Calculated properties

| compound | space group | system | theory | remark | result |
|---|---|---|---|---|---|
| Ta₂TiC₃ | Immm | - | DFT (PBEsol) | - | density of states within about 0.2 eV of the Fermi level 0.306 states/eV per atom |
| TaW | - | thin (100)-oriented layer, about 8 Å thick | DFT (PBE) | - | density of states within about 0.2 eV of the Fermi level 1.037 states/eV per atom |
| (101)-oriented Th₂Al surface | I4/mcm | 4.5 Å film | DFT (PBEsol) | - | density of states within about 0.2 eV of the Fermi level 1.657 states/eV per atom |
| B2 MgAg | Pm-3m | - | DFT-LDA | - | density of states within about 0.2 eV of the Fermi level 0.280 states/eV per atom; mean Fermi velocity 12.74 10⁵ m/s |
| B19 WIr | Pmma | - | DFT-LDA | - | density of states within about 0.2 eV of the Fermi level 0.626 states/eV per atom; mean Fermi velocity 5.480 10⁵ m/s |
| TiTaGe2 | Amm2 | - | DFT (PBE) | - | density of states within about 0.2 eV of the Fermi level 0.488 states/eV per atom; mean Fermi velocity 5.789 10⁵ m/s; shear modulus (Hill average) 43.40 GPa; Young's modulus (Hill average) 118.3 GPa; Poisson's ratio (Hill average) 0.363; longitudinal speed of sound in a polycrystal 4.664 km/s |
| (112̄0)-oriented ordered Ta₀.₅Nb₀.₅N surface | P6̄m2 | 7.4 Å film | DFT (PBEsol) | - | density of states within about 0.2 eV of the Fermi level 0.539 states/eV per atom |
| (100)-oriented ordered W₀.₅Mo₀.₅Si₂ surface | C2/m | 15.8 Å film | r2SCAN meta-GGA | - | density of states within about 0.2 eV of the Fermi level 0.215 states/eV per atom |
| (110)-oriented fct CoPt surface | - | 9.4 Å film | DFT (PBE) | - | density of states within about 0.2 eV of the Fermi level 1.322 states/eV per atom; spin polarisation near the Fermi level -69.38 %; largest spin moment on one atom 2.000 μB |
| (110)-oriented ordered NiGe₀.₅Si₀.₅ surface | Pmm2 | 9.0 Å film | DFT (PBEsol) | - | density of states within about 0.2 eV of the Fermi level 0.272 states/eV per atom |
| GdYGe2 | Amm2 | - | DFT-LDA | - | density of states within about 0.2 eV of the Fermi level 0.531 states/eV per atom; mean Fermi velocity 4.362 10⁵ m/s; spin polarisation near the Fermi level -4.67 %; largest spin moment on one atom 7.264 μB |
| (010)-oriented PdNiGe₂ surface | P2₁/m | 7.0 Å film | DFT-LDA | - | density of states within about 0.2 eV of the Fermi level 0.477 states/eV per atom |
| IrPt | Pmmn | (010) surface, 7.7 Å film | DFT (PBEsol) | - | density of states within about 0.2 eV of the Fermi level 1.372 states/eV per atom |
| (010)-oriented Ir₃Rh surface | C2/m | 6.8 Å film | DFT (PBEsol) | - | density of states within about 0.2 eV of the Fermi level 1.577 states/eV per atom |
| (100)-oriented CoNiGeSi surface | P2₁ | 13.7 Å film | DFT-LDA | - | density of states within about 0.2 eV of the Fermi level 0.548 states/eV per atom |
| (001)-oriented Ta₂NbSi₆ surface | C222 | 19.7 Å film | DFT-LDA | - | density of states within about 0.2 eV of the Fermi level 0.569 states/eV per atom |
| (0001)-oriented MnCo₂ surface | P3̄m1 | 17.6 Å film | DFT (PBEsol) | doubtful | density of states within about 0.2 eV of the Fermi level 1.566 states/eV per atom |
| PaSb2 | P4/nmm | (100) surface, 6.4 Å film | r2SCAN meta-GGA | - | density of states within about 0.2 eV of the Fermi level 1.206 states/eV per atom |
| CrMoCN | P3m1 | - | DFT (PBE) | doubtful | density of states within about 0.2 eV of the Fermi level 0.511 states/eV per atom; mean Fermi velocity 3.935 10⁵ m/s |
| Ca3Sr | Pm-3m | (111) surface, 12.9 Å film | DFT (PBEsol) | doubtful | density of states within about 0.2 eV of the Fermi level 1.498 states/eV per atom |
| (112̄0)-oriented ZnSnAsSb surface | R3m | 6.4 Å film | PW91 | doubtful | density of states within about 0.2 eV of the Fermi level 0.269 states/eV per atom |
| (001)-oriented GaAl₂ surface | Immm | 4.3 Å film | DFT (PBE) | - | density of states within about 0.2 eV of the Fermi level 0.422 states/eV per atom |
| (101̄0)-oriented TaSiC₂ surface | P6₃mc | 13.9 Å film | DFT (PBEsol) | - | density of states within about 0.2 eV of the Fermi level 0.313 states/eV per atom |
| vanadium dioxide | - | thin (100)-oriented layer, about 11 Å thick, with Se for the outermost O | DFT-LDA | - | density of states within about 0.2 eV of the Fermi level 0.658 states/eV per atom; spin polarisation near the Fermi level 23.15 % |